* the reaction CF3C(O)O* → CF3CO* + O* on Ru(0001): optB88-vdW//rev-vdW-DF2 (remark: the same calculation in rev-vdW-DF2 missed its lab check) reaction barrier measured from the adsorbed reactant 0.75 eV
* gas-phase reaction MoCpMe(CO)3 + H2 → MoHMe(CO)3 + CpH: PBE0-D3(BJ) magnitude of the imaginary frequency at the transition state 783 cm-1, TS H-H distance (bond cleaved) 1.370 Å, breaking Mo-C bond length in the transition state 2.727 Å, r‡(C···H), forming 1.307 Å, r‡(Mo···H), forming 1.786 Å